Calculated properties

* TcBi14PbAs8S12 (Cm): r2SCAN+rVV10 magnetic moment 0.00 Bohr magnetons per atom
* Mo3NbO11 (P2_1/c): r2SCAN+rVV10 magnetic moment 0.03 Bohr magnetons per atom
* Ca2AsI (R-3m): r2SCAN meta-GGA magnetic moment 0.00 Bohr magnetons per atom
* Pd6LaNa2KB2 (R-3m): r2SCAN meta-GGA magnetic moment 0.00 Bohr magnetons per atom
* PdPt4Au (C2/m): DFT (PBEsol) magnetic moment 0.00 Bohr magnetons per atom
* YbCN2 (R-3m): r2SCAN meta-GGA magnetic moment 0.00 Bohr magnetons per atom
* Pd6ThNa (P4/mmm): r2SCAN meta-GGA magnetic moment 0.00 Bohr magnetons per atom
* CrV3Ti2B2C4 (Amm2): DFT (PBEsol) magnetic moment 0.00 Bohr magnetons per atom
* VAl15Te8S16 (Pc): r2SCAN+rVV10 (remark: the magnetic order is undecided) magnetic moment 0.05 Bohr magnetons per atom
* Al3Ni2MgLi (I4mm): r2SCAN meta-GGA magnetic moment 0.00 Bohr magnetons per atom
* SbB7O12 (P-1): r2SCAN meta-GGA magnetic moment 0.00 Bohr magnetons per atom
* ReCa3N3 (P6_3/m): r2SCAN meta-GGA (remark: the magnetic order is undecided) magnetic moment 0.29 Bohr magnetons per atom